DFT results

1. SrY₂Si₂ in P4mm: DFT-PBE lattice parameter a 5.182 Å, cell length c 6.854 Å, mass density 2.902 g/cc, avg. NN distance r_NN 2.865 Å, minimum distance from Si to its nearest neighbors 2.777 Å, largest Si–ligand distance in the first coordination shell 3.028 Å